Compound & Space group & Case & Functional & Density of states within about 0.4 eV of the Fermi level [states/eV per atom] \\
\hline
TiHfCN & R3m, rhombohedral & point defect B$_{\mathrm{C}}$, 1 out of 7 & RPBE & 0.280 \\